{"formula": "ZnRh2Sc2", "sg": "C2/c", "xc": "DFT (r2SCAN)", "ωp [eV]": 3.09, "vF,rms [×10⁵ m/s]": 3.36, "ρ0λ product [×10⁻¹⁶ Ω m²]": 18.6, "minimum plasma frequency [eV]": 2.60, "maximum plasma energy ħω_p [eV]": 3.43, "ρλ along the most favorable axis [×10⁻¹⁶ Ω m²]": 15.1}
{"formula": "In3RhCa2", "sg": "P63/mmc", "xc": "DFT (r2SCAN)", "V/N [Å^3/atom]": 23}
{"formula": "AlRh5Ca2B2", "sg": "P4/mbm", "xc": "DFT (r2SCAN)", "principal EFG component Vzz at the Ca site [×10²¹ V/m²]": 5.35, "electric field gradient asymmetry η at the calcium nucleus": 0.35, "absolute value of the nuclear quadrupole coupling constant of calcium [MHz]": 5.28, "highest Ca NQR frequency [MHz]": 1.12, "principal EFG component Vzz at the Al site [×10²¹ V/m²]": 1.34, "electric field gradient asymmetry η at the aluminum nucleus": 0.00}
{"formula": "AlHfAu2", "sg": "P63/mmc", "xc": "DFT (r2SCAN)", "reflectivity (450 nm) [%]": 42, "reflectivity (550 nm) [%]": 48, "reflectivity (633 nm) [%]": 48, "reflectivity (650 nm) [%]": 49}